Calculated properties

Task: estimate the r2SCAN+rVV10 result for AgTeSe3 (C2/m).
Answer: ratio of absorption cross-section to particle volume for a small sphere suspended in water at wavelengths of 400 to 700 nm 11 μm²/μm³ and ratio of absorption cross-section to particle volume for a small sphere suspended in water at wavelengths of 700 to 1350 nm 7.0 μm²/μm³

Q: What does DFT (r2SCAN) give for Co₅Ge₇ (No. 107)?
A: The ratio of absorption cross-section to particle volume for a small sphere suspended in water at wavelengths of 400 to 700 nm is 11 μm²/μm³ and the ratio of absorption cross-section to particle volume for a small sphere suspended in water at wavelengths of 700 to 1350 nm is 4.4 μm²/μm³.

Task: estimate the DFT (r2SCAN) result for ScFe₄B₂ (No. 65).
Answer: ratio of absorption cross-section to particle volume for a small sphere suspended in water at wavelengths of 400 to 700 nm 15 μm²/μm³ and ratio of absorption cross-section to particle volume for a small sphere suspended in water at wavelengths of 700 to 1350 nm 4.8 μm²/μm³

Q: What does DFT (r2SCAN) give for Sc4InSiC2 (P-6m2)?
A: The ratio of absorption cross-section to particle volume for a small sphere suspended in water at wavelengths of 400 to 700 nm is 21 μm²/μm³ and the ratio of absorption cross-section to particle volume for a small sphere suspended in water at wavelengths of 700 to 1350 nm is 5.2 μm²/μm³.

Q: What does DFT (r2SCAN) give for Mg₄AuBi (No. 26)?
A: The ratio of absorption cross-section to particle volume for a small sphere suspended in water at wavelengths of 400 to 700 nm is 12 μm²/μm³ and the ratio of absorption cross-section to particle volume for a small sphere suspended in water at wavelengths of 700 to 1350 nm is 4.8 μm²/μm³.

Q: What does DFT (r2SCAN) give for NaMg₄Pd₅ (No. 123)?
A: The ratio of absorption cross-section to particle volume for a small sphere suspended in water at wavelengths of 400 to 700 nm is 28 μm²/μm³ and the ratio of absorption cross-section to particle volume for a small sphere suspended in water at wavelengths of 700 to 1350 nm is 4.4 μm²/μm³.

Q: What does DFT (r2SCAN) give for Rh₂MnAl (No. 123)?
A: The ratio of absorption cross-section to particle volume for a small sphere suspended in water at wavelengths of 400 to 700 nm is 15 μm²/μm³ and the ratio of absorption cross-section to particle volume for a small sphere suspended in water at wavelengths of 700 to 1350 nm is 5.8 μm²/μm³.

Q: What does DFT (r2SCAN) give for La3Al2Ge4 (C2/m)?
A: The ratio of absorption cross-section to particle volume for a small sphere suspended in water at wavelengths of 400 to 700 nm is 19 μm²/μm³ and the ratio of absorption cross-section to particle volume for a small sphere suspended in water at wavelengths of 700 to 1350 nm is 4.8 μm²/μm³.

Q: What does DFT (r2SCAN) give for Sc3Au2In (P-3m1)?
A: The ratio of absorption cross-section to particle volume for a small sphere suspended in water at wavelengths of 400 to 700 nm is 18 μm²/μm³ and the ratio of absorption cross-section to particle volume for a small sphere suspended in water at wavelengths of 700 to 1350 nm is 6.5 μm²/μm³.

Task: estimate the DFT (r2SCAN) result for TaWMo₆ (No. 123).
Answer: ratio of absorption cross-section to particle volume for a small sphere suspended in water at wavelengths of 400 to 700 nm 9.7 μm²/μm³ and ratio of absorption cross-section to particle volume for a small sphere suspended in water at wavelengths of 700 to 1350 nm 4.0 μm²/μm³

Q: What does DFT (r2SCAN) give for Co₂HfGe (No. 225)?
A: The ratio of absorption cross-section to particle volume for a small sphere suspended in water at wavelengths of 400 to 700 nm is 7.3 μm²/μm³ and the ratio of absorption cross-section to particle volume for a small sphere suspended in water at wavelengths of 700 to 1350 nm is 2.5 μm²/μm³.

Q: What does DFT (r2SCAN) give for Ni₈AlAs₂ (No. 71)?
A: The ratio of absorption cross-section to particle volume for a small sphere suspended in water at wavelengths of 400 to 700 nm is 21 μm²/μm³ and the ratio of absorption cross-section to particle volume for a small sphere suspended in water at wavelengths of 700 to 1350 nm is 4.3 μm²/μm³.

Q: What does DFT (r2SCAN) give for Ti3MoAl (Cmcm)?
A: The ratio of absorption cross-section to particle volume for a small sphere suspended in water at wavelengths of 400 to 700 nm is 12 μm²/μm³ and the ratio of absorption cross-section to particle volume for a small sphere suspended in water at wavelengths of 700 to 1350 nm is 3.5 μm²/μm³.

Q: What does DFT (r2SCAN) give for Y₄Au₃Ge (No. 25)?
A: The ratio of absorption cross-section to particle volume for a small sphere suspended in water at wavelengths of 400 to 700 nm is 25 μm²/μm³ and the ratio of absorption cross-section to particle volume for a small sphere suspended in water at wavelengths of 700 to 1350 nm is 6.1 μm²/μm³.

Task: estimate the DFT (r2SCAN) result for Ni₆Ge₂Si (No. 189).
Answer: ratio of absorption cross-section to particle volume for a small sphere suspended in water at wavelengths of 400 to 700 nm 16 μm²/μm³ and ratio of absorption cross-section to particle volume for a small sphere suspended in water at wavelengths of 700 to 1350 nm 4.1 μm²/μm³

Q: What does DFT (r2SCAN) give for Pd₈Zn₃As₂ (No. 65)?
A: The ratio of absorption cross-section to particle volume for a small sphere suspended in water at wavelengths of 400 to 700 nm is 19 μm²/μm³ and the ratio of absorption cross-section to particle volume for a small sphere suspended in water at wavelengths of 700 to 1350 nm is 4.6 μm²/μm³.